We ran DD-r2SCAN on S<sub>O</sub>-H<sub>i</sub> in beta-Ga<sub>2</sub>O<sub>3</sub> (on the O site with 3 Ga neighbours at a mean 1.91 Å, net spin 1 μB at charge +2 and 0 μB at charge +1) (remark: one charge is never the lowest (negative U); the pair isn't bound at some charges; such values missed their lab check) and found that its vertical emission energy if radiative (electron capture at charge +2) is 2.99 eV and its vertical photoionization energy (electron release from charge +1) is 5.13 eV. When Cl<sub>C</sub>-H<sub>i</sub> in 4H-SiC (on the quasi-cubic site of C, net spin 0 μB at charge +2 and 1 μB at charge +1) is calculated with DFT-HSE06 (remark: such energies were too low in their lab check), the vertical emission energy if radiative (electron capture at charge +2) is 0.50 eV, the vertical photoionization energy (electron release from charge +1) is 1.54 eV, the vertical emission energy if radiative (hole capture at charge +1) is 1.60 eV and the vertical photoionization energy (hole release from charge +2) is 2.64 eV. When the Ni<sub>Zr</sub> defect in monoclinic ZrO<sub>2</sub> (P2<sub>1</sub>/c) (net spin 2 μB at charge 0 and 1 μB at charge -1) is calculated with HISS (remark: the same atoms are lower as another defect; a lower electronic state was found; the host also self-traps holes; such values missed their lab check), the vertical emission energy if radiative (hole capture at charge -1) is 0.14 eV and the vertical photoionization energy (hole release from charge 0) is 3.12 eV. When N<sub>Si</sub>-Ni<sub>i</sub> in diamond cubic Si (net spin 0 μB at charge +1 and 1 μB at charge 0, in a metastable form at charge 0) is calculated with DFT-HSE06 (remark: a lower electronic state was found; such energies were too low in their lab check), the vertical emission energy if radiative (electron capture at charge +1) is 0.50 eV, the vertical photoionization energy (electron release from charge 0) is 1.09 eV, the vertical emission energy if radiative (hole capture at charge 0) is 0.05 eV and the vertical photoionization energy (hole release from charge +1) is 0.64 eV.